Computed values

crystal; space group; system; method; result
Mo1 O9 Ti1 W1; P4mm, #99; -; HISS; computed band gap 0.00 eV
hcp Ru; P63/mmc; Be substituting for Ru, 1 in 36; DFT-PBEsol; density of states within about 0.4 eV of the Fermi level 0.820 states/eV per atom